Simulation summary

transformation of H<sub>2</sub>O plus GeF<sub>2</sub>(OH)(GeH<sub>3</sub>) into GeH<sub>4</sub> plus GeF<sub>2</sub>(OH)<sub>2</sub> under aqueous conditions, undissociated molecules at 1 mol/L in pure water, no explicit solvent
functional: LC-ωPBE-D3(BJ)/SMD//B3LYP-D4
remark: checked against only a few measurements
Gibbs free energy of reaction at 25 °C: 13.5 kJ/mol

transformation of CH<sub>3</sub>C(O)OOH plus SiF<sub>3</sub>(CH<sub>2</sub>SiH<sub>3</sub>) into CH<sub>3</sub>COOH plus SiF<sub>3</sub>(OCH<sub>2</sub>SiH<sub>3</sub>) under aqueous conditions, undissociated molecules at 1 mol/L in pure water, no explicit solvent
functional: PBE0-D3(BJ)/SMD//B3LYP-D4
remark: checked against only a few measurements
Gibbs free energy of reaction at 25 °C: -283.9 kJ/mol

reaction of H3PO4 with Hf(OH)3(NHHfF3) in water to give P(O)(OH)2(OHfF3) and Hf(OH)3(NH2), non-ionized species at 1 mol·L⁻¹ in pure water, solvent not modeled explicitly
functional: ωB97M-V/C-PCM//B3LYP-D4
remark: checked against only a few measurements
Gibbs free energy of reaction at 25 °C: -53.9 kJ/mol

reaction of Sn(OH)<sub>3</sub>(OSnF<sub>2</sub>(OH)) with H<sub>2</sub>O<sub>2</sub> in water to yield SnF<sub>2</sub>(OH)(OOH) and Sn(OH)<sub>4</sub>, undissociated molecules at 1 mol/L in pure water, no explicit solvent
functional: PBE0-D3(BJ)/SMD//B3LYP-D4
remark: checked against only a few measurements
Gibbs free energy of reaction at 25 °C: 14.6 kJ/mol

the aqueous reaction HOCl + GeH(SiH3)3 → HCl + Ge(OH)(SiH3)3, undissociated molecules at 1 mol/L in pure water, no explicit solvent
functional: r²SCAN-D4/SMD//B3LYP-D4
remark: checked against only a few measurements
Gibbs free energy of reaction at 25 °C: -255.4 kJ/mol